{"formula": "Ti4VIn3", "sg": "I4/mmm", "xc": "PBEsol+SOC", "density of states within about 0.2 eV of the Fermi level [states/eV per atom]": 0.635}
{"formula": "YbLa2O4I", "sg": "P4/mmm", "xc": "SCAN", "density of states within about 0.2 eV of the Fermi level [states/eV per atom]": 0.624}
{"formula": "Co5PtCu", "sg": "I4mm", "xc": "DFT (PBEsol)", "density of states within about 0.2 eV of the Fermi level [states/eV per atom]": 1.008, "spin polarisation near the Fermi level [%]": -66.99, "largest spin moment on one atom [μB]": 1.705}
{"formula": "lithium ozonide", "sg": "Imm2", "case": "shear strain of +2.4% between the [010] and [100] directions", "xc": "DFT (r2SCAN)", "density of states within about 0.2 eV of the Fermi level [states/eV per atom]": 0.188, "mean Fermi velocity [10⁵ m/s]": 3.543, "energy relative to the unstrained cell [meV/atom]": 0.592, "shear stress [GPa]": 0.842}
{"formula": "L10 FeAu", "xc": "DFT (r2SCAN)", "density of states within about 0.2 eV of the Fermi level [states/eV per atom]": 0.563, "mean Fermi velocity [10⁵ m/s]": 5.122, "spin polarisation near the Fermi level [%]": -56.38, "shear modulus (Hill average) [GPa]": 48.39, "Young's modulus (Hill average) [GPa]": 131.8, "elastic constant C11 [GPa]": 220.4}
{"formula": "In2CoNiBi2", "sg": "R3m", "case": "lattice parameters set to In2CoNiSb2 values", "xc": "DFT (PBEsol)", "density of states within about 0.2 eV of the Fermi level [states/eV per atom]": 0.418}
{"formula": "EuSe2", "sg": "P4/nmm", "xc": "DFT (r2SCAN)", "density of states within about 0.2 eV of the Fermi level [states/eV per atom]": 1.281, "spin polarisation near the Fermi level [%]": 88.24, "largest spin moment on one atom [μB]": 6.272}
{"formula": "silicon sesquitelluride", "sg": "P-31m", "xc": "DFT (LDA)", "density of states within about 0.2 eV of the Fermi level [states/eV per atom]": 0.371}
{"formula": "Ag5Au2", "sg": "I4/mmm", "case": "(100) biaxial strain, ε = -2%", "xc": "hybrid DFT (HSE06)", "remark": "doubtful: the k-mesh, or the interpolation on it, may be too coarse", "density of states within about 0.2 eV of the Fermi level [states/eV per atom]": 0.207}
{"formula": "BaSn2", "sg": "P6/mmm", "xc": "SOGGA11", "density of states within about 0.2 eV of the Fermi level [states/eV per atom]": 0.598, "elastic constant C11 [GPa]": 40.61, "elastic constant C12 [GPa]": 45.52, "elastic constant C13 [GPa]": 9.18, "elastic constant C33 [GPa]": 32.68, "elastic constant C44 [GPa]": 15.23}
{"formula": "Ni3Cu3Ga2", "sg": "Pmmm", "case": "(010) biaxial strain, ε = +3%", "xc": "vdW-DF3-opt2", "density of states within about 0.2 eV of the Fermi level [states/eV per atom]": 0.310}
{"formula": "Bi3Sb2Te2", "sg": "C2/m", "xc": "DFT (PBEsol)", "density of states within about 0.2 eV of the Fermi level [states/eV per atom]": 0.302}
{"formula": "Sn2GePb", "sg": "I-42d", "xc": "TM", "density of states within about 0.2 eV of the Fermi level [states/eV per atom]": 0.101}
{"formula": "neptunium(IV) bromide", "sg": "I41/amd", "case": "(100) biaxial strain, ε = +0.75%", "xc": "DFT (PBEsol)", "remark": "doubtful", "density of states within about 0.2 eV of the Fermi level [states/eV per atom]": 1.504, "spin polarisation near the Fermi level [%]": 100}
{"formula": "NbMoS4", "sg": "R3m", "case": "shear strain of +1.5% between the [11-20] and [1-100] directions", "xc": "rVV10", "density of states within about 0.2 eV of the Fermi level [states/eV per atom]": 0.478, "energy relative to the unstrained cell [meV/atom]": 0.834, "shear stress [GPa]": 0.940}
{"formula": "HfZrMn4", "sg": "F-43m", "case": "parallel spin configuration", "xc": "WC", "density of states within about 0.2 eV of the Fermi level [states/eV per atom]": 1.023, "spin polarisation near the Fermi level [%]": 39.49, "largest spin moment on one atom [μB]": 0.817}